{"formula": "HgGaSbTe", "sg": "No. 160", "case": "(11-20) slab, 11.1 Å thin film", "xc": "HSE06", "electron affinity (EA) [eV]": 3.92}